Relaxed structures from a DFT study of the reaction O-Zr(C5H5)(NMe2)2* + O3 → O-Zr(C5H5)(NMe2)(NMeCH2-OOOH)* (oxidant's insertion; following O-H* + ZrCp(NMe2)3 → O-Zr(C5H5)(NMe2)2* + HNMe2; the grafted Zr is bonded to one O of the surface) on α-cristobalite SiO2(101) with 4.9 single silanols per nm²

They can include metastable forms and reference structures, such as a clean host or a free molecule. Learned potentials proposed many of the starting structures, and made any amorphous part.

A slab (C9H32N2O64Si32Zr), relaxed in r2SCAN+rVV10 with the first 40 atoms held:
140
Lattice="12.8567 0 0 -2.0524 12.6918 0 0 0 27.5" pbc="T T F"
H 7.08 2.814 6
H 3.353 5.987 6
H -0.375 9.16 6
H 8.755 12.333 6
H 1.73 0.184 6.474
H 10.859 3.357 6.474
H 7.132 6.53 6.474
H 3.405 9.703 6.474
O 5.86 1.102 7.332
O 2.133 4.275 7.332
O 11.262 7.448 7.332
O 7.535 10.621 7.332
Si 6.589 2.542 7.355
Si 2.862 5.715 7.355
Si -0.866 8.888 7.355
Si 8.264 12.061 7.355
Si 2.254 0.294 7.843
O 9.266 0.518 7.774
Si 11.383 3.467 7.843
O 5.539 3.691 7.774
Si 7.656 6.64 7.843
O 1.812 6.864 7.774
Si 3.929 9.813 7.843
O 10.942 10.037 7.774
O 0 2.816 7.898
O 9.129 5.989 7.898
O 5.402 9.162 7.898
O 1.675 12.335 7.898
Si 5.232 0.017 8.345
O 2.383 1.84 8.29
Si 1.505 3.19 8.345
O 11.512 5.013 8.29
Si 10.634 6.363 8.345
O 7.785 8.186 8.29
Si 6.907 9.536 8.345
O 4.058 11.358 8.29
O 7.806 2.577 8.414
O 4.078 5.75 8.414
O 0.351 8.923 8.414
O 9.48 12.096 8.414
Si 10.775 11.238 8.846
Si 9.11 1.721 8.852
O 10.408 2.679 8.863
Si 5.376 4.891 8.859
O 6.68 5.846 8.864
Si 1.65 8.066 8.856
O 2.954 9.019 8.864
O -0.774 12.188 8.866
O 1.523 3.861 9.804
O 10.667 7.01 9.821
O 6.957 10.173 9.821
O 5.222 0.611 9.853
O 10.525 10.653 10.328
O 8.953 1.155 10.358
O 5.19 4.332 10.367
O 1.455 7.516 10.365
O 0.137 2.151 11.225
Si 0.876 3.594 11.249
O 9.194 5.346 11.213
O 5.458 8.521 11.212
Si 6.263 9.929 11.248
Si 4.599 0.402 11.333
Si 9.987 6.757 11.253
O 1.732 11.695 11.371
O -0.18 4.77 11.591
O 8.965 7.961 11.587
O 5.264 11.155 11.552
O 3.619 1.636 11.685
Si 11.039 10.841 11.847
Si 9.431 1.381 11.891
Si 5.658 4.543 11.907
Si 1.913 7.711 11.908
O -0.361 10.18 12.015
O 3.393 7.113 12.144
O 10.908 0.793 12.164
O 7.136 3.945 12.153
O -1.663 12.402 12.234
O 9.521 2.949 12.268
O 2.054 3.664 12.341
O 5.773 6.115 12.276
O 5.792 0.398 12.432
Si 12.472 1.122 12.372
Si 8.684 4.322 12.368
O 11.137 6.764 12.392
Si 4.94 7.493 12.359
O 2.011 9.26 12.351
O 7.403 9.926 12.395
Si 1.14 10.626 12.441
Si -0.4 5.893 12.738
Si 8.731 9.072 12.742
Si 5.087 12.247 12.738
O 8.378 0.592 12.825
Si 3.335 2.781 12.806
O 0.871 6.887 12.838
O 9.992 10.082 12.827
O 4.626 3.767 12.88
O -0.099 1.798 13.827
O 8.926 5.036 13.819
O 5.164 8.218 13.81
O 1.173 11.242 13.92
H 0.839 1.843 14.09
H 9.835 4.988 14.148
H 4.982 10.506 14.122
O 2.856 2.168 14.21
O -0.747 5.169 14.158
H 6.066 8.182 14.159
O 8.409 8.332 14.158
O 4.963 11.47 14.16
H -0.372 4.292 14.305
H 8.711 7.42 14.251
H -1.43 11.443 14.62
H 3.355 1.562 14.87
H 3.316 9.229 15.11
H 5.876 0.451 15.271
H 5.534 2.161 15.583
C -1.794 11.537 15.643
H 10.345 12.367 15.658
H 10.523 10.614 15.896
Zr 1.224 11.537 15.886
C 5.414 1.141 15.975
C 2.869 9.585 16.026
N 4.002 0.822 16.161
H 1.016 8.359 16.156
C 1.652 9.126 16.577
N -0.688 11.783 16.555
H 4.276 11.169 16.697
H 5.969 1.082 16.922
H 3.585 2.751 16.918
C 3.372 10.605 16.864
C 3.425 1.697 17.18
H 2.351 1.53 17.261
C 1.41 9.846 17.772
C 2.469 10.763 17.948
C -1.146 11.928 17.918
H 0.212 0.083 18.007
H 3.883 1.529 18.165
H -1.68 11.031 18.267
H 0.557 9.723 18.422
H -0.311 12.114 18.598
H 2.575 11.47 18.759
